Computed values

ωB97M(2)//PBE0-D3(BJ) predicts that the gas-phase reaction RuH2(PF3)4 → RuH2(PF3)3 + PF3 (remark: this method missed its lab check) has a bond dissociation energy at 298 K (as an enthalpy) of 198.9 kJ mol⁻¹.
DFT-HSE06 predicts that Al₀.₇₅Sc₀.₂₅N in the wurtzite structure with 4.17% of its cations and 4.17% of its nitrogen atoms removed to form compensating vacancies (zero stress, one Al₃₄Sc₁₂N₄₆ special quasirandom structure (SQS)) has a c-axis longitudinal speed of sound under open-circuit conditions of 8.51 km/s.
PBE0-D3(BJ)/SMD//B3LYP-D4 with no outer waters gives the aqueous conversion of [Co(O2)(H2O)5]⁺ (octahedral, quintet, ligand bound by 1 O) to [Co(O2)(H2O)4]⁺ (octahedral, quintet, ligand bound by 2 O) (balanced by liquid water; ligand, in any protonation state: peroxide) (remark: not checked against measurements; a ligand is largely a radical, so the oxidation state is only formal) a standard-state Gibbs free energy change (25 °C) of 5.5 kJ mol⁻¹.
a collision-limit estimate on ωB97M(2)//PBE0-D3(BJ) predicts that the gas-phase reaction HfPh(NMe2)3 → Hf(NMe2)3 + Ph (remark: not checked against measurements) has a log10 of the upper limit to the high-pressure-limit rate constant (s⁻¹) at 200 °C of -24.0, a log10 of the upper limit to the high-pressure-limit rate constant (s⁻¹) at 300 °C of -16.4 and a log10 of the upper limit to the high-pressure-limit rate constant (s⁻¹) at 400 °C of -11.1.